Simulation summary

r²SCAN+rVV10 run on La6SiP2Te3 [C2/m, No. 12] finished: mean interband ε2 from 800 to 2500 nm = 3.7
r2SCAN meta-GGA run on ordered NiGa0.8Al0.2 [P4/mmm, No. 123] finished: mean interband ε2 from 800 to 2500 nm = 2.8
r2SCAN meta-GGA run on CuTa [Pmmn, No. 59] finished: mean interband ε2 from 800 to 2500 nm = 26
r2SCAN meta-GGA run on La2Al3Sn [Pmm2] finished: mean interband ε2 from 800 to 2500 nm = 19
r2SCAN meta-GGA run on CaNiSb [Pnma] finished: mean interband ε2 from 800 to 2500 nm = 13
r2SCAN meta-GGA run on Yb2Pd2Cd [P4/mbm] finished: mean interband ε2 from 800 to 2500 nm = 52
r2SCAN meta-GGA run on SnTiSe [P4/nmm, No. 129] finished: mean interband ε2 from 800 to 2500 nm = 15
r2SCAN meta-GGA run on AuRhZr [P63/mmc, No. 194] finished: mean interband ε2 from 800 to 2500 nm = 32
r2SCAN meta-GGA run on Tc3Ta2Zr [P4/mmm, No. 123] finished: mean interband ε2 from 800 to 2500 nm = 14
r2SCAN meta-GGA run on Cu5Au6Al [P2/m] finished: mean interband ε2 from 800 to 2500 nm = 27
r2SCAN meta-GGA run on Ti5Sb3S [P63/mcm, No. 193] finished: mean interband ε2 from 800 to 2500 nm = 42
r2SCAN meta-GGA run on CaCo4Ge6 [I-42m] finished: mean interband ε2 from 800 to 2500 nm = 12
r2SCAN meta-GGA run on Pd6Sr2As3 [P-62m, No. 189] finished: mean interband ε2 from 800 to 2500 nm = 30
r2SCAN meta-GGA run on Sn2AlCaBa2 [Ibam, No. 72] finished: mean interband ε2 from 800 to 2500 nm = 13
r2SCAN meta-GGA run on Y2TiIr2 [C2/c] finished: mean interband ε2 from 800 to 2500 nm = 39
r2SCAN meta-GGA run on Y2RhIrB2N2 [P-4m2] finished: mean interband ε2 from 800 to 2500 nm = 22
r²SCAN+U run on CoCu3O6 [Cmmm, No. 65] finished: mean interband ε2 from 800 to 2500 nm = 12
r2SCAN meta-GGA run on La2Cu4AsP3 [P-4m2] finished: mean interband ε2 from 800 to 2500 nm = 12
r2SCAN meta-GGA run on PdSc3Ge3 [C2/m, No. 12] finished: mean interband ε2 from 800 to 2500 nm = 30
r2SCAN meta-GGA run on Hg2K6O [Fm-3m, No. 225] finished: mean interband ε2 from 800 to 2500 nm = 13
r2SCAN meta-GGA run on AuZr3Hf3Sb2 [P-62m, No. 189] finished: mean interband ε2 from 800 to 2500 nm = 29
r2SCAN meta-GGA run on Sn3Ru4Zr [I4/mmm, No. 139] finished: mean interband ε2 from 800 to 2500 nm = 19
r2SCAN meta-GGA run on AgPd5Si [P4/mmm, No. 123] finished: mean interband ε2 from 800 to 2500 nm = 33
r2SCAN meta-GGA run on Nb4TaSe2S2 [C2/m, No. 12] finished: mean interband ε2 from 800 to 2500 nm = 37